Computed values

- CaSn3 [#99]: r2SCAN meta-GGA imaginary part of the interband dielectric function at 3 eV 8.1, imaginary part of the interband dielectric function at 5 eV 6.0
- Ir2ScSi2 [#129]: r2SCAN meta-GGA imaginary part of the interband dielectric function at 0.5 eV 52, imaginary part of the interband dielectric function at 0.75 eV 35, imaginary part of the interband dielectric function at 1 eV 40, imaginary part of the interband dielectric function at 1.25 eV 26, imaginary part of the interband dielectric function at 1.5 eV 19, imaginary part of the interband dielectric function at 2 eV 16
- Ga2InLa8 [#12]: r2SCAN meta-GGA imaginary part of the interband dielectric function at 0.5 eV 78, imaginary part of the interband dielectric function at 0.75 eV 61, imaginary part of the interband dielectric function at 1 eV 48, imaginary part of the interband dielectric function at 1.25 eV 39, imaginary part of the interband dielectric function at 1.5 eV 34, imaginary part of the interband dielectric function at 2 eV 25
- Ni3SiTa2 [#194]: r2SCAN meta-GGA imaginary part of the interband dielectric function at 0.5 eV 57, imaginary part of the interband dielectric function at 0.75 eV 40, imaginary part of the interband dielectric function at 1 eV 43, imaginary part of the interband dielectric function at 1.25 eV 41, imaginary part of the interband dielectric function at 1.5 eV 36, imaginary part of the interband dielectric function at 2 eV 22
- Ag5Au5Pd2 [#12]: r2SCAN meta-GGA imaginary part of the interband dielectric function at 3 eV 7.6, imaginary part of the interband dielectric function at 5 eV 4.5
- YPt7Sb2 [I4/mmm]: r2SCAN meta-GGA imaginary part of the interband dielectric function at 0.5 eV 43, imaginary part of the interband dielectric function at 0.75 eV 44, imaginary part of the interband dielectric function at 1 eV 55, imaginary part of the interband dielectric function at 1.25 eV 41, imaginary part of the interband dielectric function at 1.5 eV 27, imaginary part of the interband dielectric function at 2 eV 25
- La2MgSnN [P4/mmm]: r2SCAN meta-GGA imaginary part of the interband dielectric function at 0.5 eV 24, imaginary part of the interband dielectric function at 0.75 eV 11, imaginary part of the interband dielectric function at 1 eV 7.6, imaginary part of the interband dielectric function at 1.25 eV 7.2, imaginary part of the interband dielectric function at 1.5 eV 12, imaginary part of the interband dielectric function at 2 eV 14
- Gd7Pd3 [P63mc]: r2SCAN meta-GGA imaginary part of the interband dielectric function at 3 eV 8.7, imaginary part of the interband dielectric function at 5 eV 6.7
- GeMgMn [#129]: r2SCAN meta-GGA imaginary part of the interband dielectric function at 0.5 eV 7.6, imaginary part of the interband dielectric function at 0.75 eV 7.9, imaginary part of the interband dielectric function at 1 eV 12, imaginary part of the interband dielectric function at 1.25 eV 12, imaginary part of the interband dielectric function at 1.5 eV 16, imaginary part of the interband dielectric function at 2 eV 19
- InIr5Ta4 [#47]: r2SCAN meta-GGA imaginary part of the interband dielectric function at 3 eV 22, imaginary part of the interband dielectric function at 5 eV 13
- Al2FePt [#123]: r2SCAN meta-GGA imaginary part of the interband dielectric function at 0.5 eV 37, imaginary part of the interband dielectric function at 0.75 eV 14, imaginary part of the interband dielectric function at 1 eV 8.1, imaginary part of the interband dielectric function at 1.25 eV 10, imaginary part of the interband dielectric function at 1.5 eV 13, imaginary part of the interband dielectric function at 2 eV 16
- La3Rh4Sb4 [Immm]: r2SCAN meta-GGA imaginary part of the interband dielectric function at 0.5 eV 32, imaginary part of the interband dielectric function at 0.75 eV 26, imaginary part of the interband dielectric function at 1 eV 20, imaginary part of the interband dielectric function at 1.25 eV 19, imaginary part of the interband dielectric function at 1.5 eV 19, imaginary part of the interband dielectric function at 2 eV 18
- C3Mn2U2 [#12]: r2SCAN meta-GGA imaginary part of the interband dielectric function at 3 eV 14, imaginary part of the interband dielectric function at 5 eV 12
- AlAu3La3Mg2 [#38]: r2SCAN meta-GGA imaginary part of the interband dielectric function at 0.5 eV 66, imaginary part of the interband dielectric function at 0.75 eV 46, imaginary part of the interband dielectric function at 1 eV 33, imaginary part of the interband dielectric function at 1.25 eV 30, imaginary part of the interband dielectric function at 1.5 eV 25, imaginary part of the interband dielectric function at 2 eV 20
- La2Pd5Sn2 [#123]: r2SCAN meta-GGA imaginary part of the interband dielectric function at 0.5 eV 26, imaginary part of the interband dielectric function at 0.75 eV 16, imaginary part of the interband dielectric function at 1 eV 19, imaginary part of the interband dielectric function at 1.25 eV 39, imaginary part of the interband dielectric function at 1.5 eV 22, imaginary part of the interband dielectric function at 2 eV 17
- As2GaNi8 [#71]: r2SCAN meta-GGA imaginary part of the interband dielectric function at 0.5 eV 83, imaginary part of the interband dielectric function at 0.75 eV 68, imaginary part of the interband dielectric function at 1 eV 53, imaginary part of the interband dielectric function at 1.25 eV 35, imaginary part of the interband dielectric function at 1.5 eV 27, imaginary part of the interband dielectric function at 2 eV 16
- NbPo2 [R3m]: r2SCAN+rVV10 imaginary part of the interband dielectric function at 3 eV 15, imaginary part of the interband dielectric function at 5 eV 11
- CPbZr2 MAX phase: r2SCAN meta-GGA imaginary part of the interband dielectric function at 0.5 eV 35, imaginary part of the interband dielectric function at 0.75 eV 32, imaginary part of the interband dielectric function at 1 eV 23, imaginary part of the interband dielectric function at 1.25 eV 17, imaginary part of the interband dielectric function at 1.5 eV 16, imaginary part of the interband dielectric function at 2 eV 17
- La2IrZn [Amm2]: r2SCAN meta-GGA imaginary part of the interband dielectric function at 0.5 eV 91, imaginary part of the interband dielectric function at 0.75 eV 55, imaginary part of the interband dielectric function at 1 eV 33, imaginary part of the interband dielectric function at 1.25 eV 19, imaginary part of the interband dielectric function at 1.5 eV 17, imaginary part of the interband dielectric function at 2 eV 18
- AlCuHfPd [#216]: r2SCAN meta-GGA imaginary part of the interband dielectric function at 0.5 eV 5.9, imaginary part of the interband dielectric function at 0.75 eV 26, imaginary part of the interband dielectric function at 1 eV 35, imaginary part of the interband dielectric function at 1.25 eV 31, imaginary part of the interband dielectric function at 1.5 eV 26, imaginary part of the interband dielectric function at 2 eV 13
- MAB phase AlB2Mo2: r2SCAN meta-GGA imaginary part of the interband dielectric function at 0.5 eV 37, imaginary part of the interband dielectric function at 0.75 eV 21, imaginary part of the interband dielectric function at 1 eV 11, imaginary part of the interband dielectric function at 1.25 eV 8.1, imaginary part of the interband dielectric function at 1.5 eV 8.0, imaginary part of the interband dielectric function at 2 eV 11
- CuF2Sr2Te2 [#115]: r2SCAN meta-GGA imaginary part of the interband dielectric function at 3 eV 0.41, imaginary part of the interband dielectric function at 5 eV 9.0
- AgAuTi2 [#51]: r2SCAN meta-GGA imaginary part of the interband dielectric function at 3 eV 17, imaginary part of the interband dielectric function at 5 eV 12
- NbNi6Zr [#187]: r2SCAN meta-GGA imaginary part of the interband dielectric function at 0.5 eV 25, imaginary part of the interband dielectric function at 0.75 eV 23, imaginary part of the interband dielectric function at 1 eV 28, imaginary part of the interband dielectric function at 1.25 eV 37, imaginary part of the interband dielectric function at 1.5 eV 42, imaginary part of the interband dielectric function at 2 eV 44